## HfRh₆Ga intermetallic (P4/mmm, no. 123)
PET-OMat-S (machine-learned potential) results
formation enthalpy: -0.5 eV per atom

## CaTl2Se2O8 (R-3m)
SOGGA results
formation enthalpy: -1.2 eV per atom